With r2SCAN, we obtain for rock-salt ZrN (Fm-3m) (face: (1 1 1), rich: N) a γ_(111) (most stable termination, N-rich limit) of 1.22 J/m2 and a work function of the most stable (111) termination in the N-rich limit of 5.94 eV.
Calculations on tetragonal Hf₂Zr₈ZnSb₅ (I422, no. 97) with PBEsol yield a D_calc of 8.74 g/cc, an E_hull (compound itself excluded from the hull) of 4 meV/atom and an electronic density of states at the Fermi level N(EF) of 0.65 per eV per atom.
Calculations on trigonal ZrSn₂O₆ (P3̄1m, no. 162) with HSE06 yield an atomic volume of 12.1 Å³ per atom.
With r2SCAN, we obtain for the (0001) surface plane of rhombohedral KLaO₂ (R3̄m, no. 166) a surface formation energy of 0.62 J/m2.